A surface Ti atom (bonded to H and 5 N, and to Si of the adsorbate; 0.1 Å below the adsorbate-free surface's top heavy atom) beside the adsorbed product of the step SiH4 → SiH3* + H* on bare TiN(100) surface (adsorbed at an areal density of 0.86/nm²) was studied in PBEsol ΔSCF on r2SCAN+rVV10 geometries (remark: its lab check passed, but had no case like this; the program warned about the relaxation's electronic state; its calibration, in a metal, may not carry over; the product may have lower forms), where its binding energy of the Ti 2p3/2 photoemission line (zero at the Fermi level, calibrated using one measured line) equals 454.87 eV.